Formula, Case, Method, Remark, Atomic s spin population ρs in the PAW sphere [electrons], α minus β p-electron population in the atom's PAW sphere [electrons], d component of the site-projected spin magnetisation (PAW sphere) [electrons]
low-density amorphous InGaZnO₄ (4.75 g/cm³), "Zn atom (neighbours O at 1.96, 1.97, 1.98 and 2.01 Å; nearest metal Zn at 2.89 Å; 5.02 Å from the defect) at an O vacancy (charge +1; the missing O was bonded to 2 In and 1 Ga; nearest metals Ga at 1.9 Å, In at 2.0 Å, In at 2.5 Å, Ga at 3.3 Å and In at 3.7 Å)", r2SCAN, a learned potential made the glass; this form is never the stable one in HSE06, 0.003, 0.003, 0.002